initially bare Ag(100), after adsorbing 24.1 F per nm², reaction F(g) → F(surface), 1.33 nm² cell by rev-vdW-DF2//r2SCAN+rVV10 (remark: r2SCAN+rVV10 missed its lab check; a rebuilt layer, which a real surface needn't reach) -> cumulative average reaction energy up to this coverage, starting from zero -3.43 eV
SiC in P63mc, interstitial O at the C core of the Frank partial of vacancy type, 4H polytype, Burgers vector 1/4[0001], line along ⟨11-20⟩, fault plane (0001), lowest core structure found, one defect per 12.3 Å of line by r²SCAN (remark: not checked against measurements) -> core-site defect level (+2/+1) above bulk E_v 0.96 eV, core-site defect level (+1/0) above bulk E_v 1.27 eV, ε(0/-2) − E_VBM in the bulk 2.03 eV
amorphous In-Zn oxide (In:Zn = 2:1), O atom (neighbours Zn at 2.04 Å (which has 4 O), In at 2.15 Å (6 O), In at 2.17 Å (5 O), In at 2.42 Å (6 O); 3.99 Å from the defect) at an O vacancy holding one H (charge +1; as H on metal; the missing O was bonded to 3 In; nearest metals In at 2.1 Å, In at 2.2 Å, In at 2.5 Å, Zn at 3.1 Å and Zn at 3.1 Å) by r²SCAN (remark: not checked against measurements; a learned potential made the glass; without the cell's charged background, about 0.2 eV higher per unit of positive charge; with the core hole its sign may differ) -> initial-state contribution to the O 1s binding energy shift from the average over O atoms in the defect-free film 0.71 eV, initial-state oxygen 1s core-electron binding energy minus that of the same atom without the defect 0.51 eV
amorphous indium gallium zinc oxide with an atomic ratio of In:Ga:Zn = 2:1:3, Zn atom (bonded to 3 O; to 4 O without the defect; 1.88 Å from the defect) at an O vacancy (charge 0; the missing O was bonded to 2 In, 1 Ga and 1 Zn; nearest metals In at 1.7 Å, Zn at 1.9 Å, Ga at 2.1 Å, In at 2.7 Å and Zn at 3.7 Å) by r²SCAN (remark: not checked against measurements; a learned potential made the glass; with the core hole its sign may differ) -> initial-state contribution to the Zn 1s binding energy shift from the average over Zn atoms in the defect-free film 0.49 eV, initial-state zinc 1s core-electron binding energy minus that of the same atom without the defect 0.78 eV